Computed values

Compound	Case	Theory	Remark	W 4f7/2 binding energy (referenced to the Fermi level, calibrated to one measured line) [eV]	Tungsten 4f7/2 core-electron binding energy shift (ΔCEBE) from the same level in the substrate [eV]	Initial-state component of the W 4f7/2 binding energy shift with respect to the substrate line [eV]	Core-hole screening contribution to the W 4f7/2 BE shift relative to the substrate signal [eV]
bare W(110)	surface W atom (bonded to H and 10 W, and to P of the adsorbate; level with the adsorbate-free surface's top heavy atom; one of 2 alike) beside reacted PH3 (split into HP (on W) and 2 × H (on W)), coverage 0.88 per nm²	r²SCAN ΔSCF on r²SCAN+rVV10 geometries	its lab check passed, but had no case like this; other products may be lower	31.23	-0.16	-0.03	-0.13